DFT results

At the CCSD(T) with measured sublimation enthalpies level, the reaction Mo(N(CH3)2)4(g) + 4 O2(g) → Mo(s) + 8 CO(g) + 12 H2(g) + 2 N2(g) shows a reaction enthalpy at 298 K of -10.81 eV.
At the ωB97M(2) with measured sublimation enthalpies level, the reaction RuO4(g) + 1/3 (CH3)3CNH2(g) → Ru(s) + 4/3 CO2(g) + 1/3 NH3(g) + 4/3 H2O(g) (remark: the same calculation in ωB97M-V missed its lab check) shows a reaction enthalpy at 298 K of -5.79 eV.
According to ωB97M-V with measured sublimation enthalpies, the reaction Ir(acac)3(g) + 45/4 O2(g) → Ir(s) + 9 CO2(g) + 6 CO(g) + 6 H2(g) + 9/2 H2O(g) (acac: acetylacetonate) (remark: this method missed its lab check) has a reaction enthalpy at 298 K of -42.27 eV.
According to ωB97M(2) with measured sublimation enthalpies, the reaction Rh(MeCp)(chd)(g) + 6 (CH3)2NNH2(g) → Rh(s) + C6H6(g) + 6 CH3NCH2(g) + 6 HCN(g) + 21/2 H2(g) (chd: 1,3-cyclohexadiene) (remark: the same calculation in ωB97M-V missed its lab check) has a reaction enthalpy at 298 K of 7.75 eV.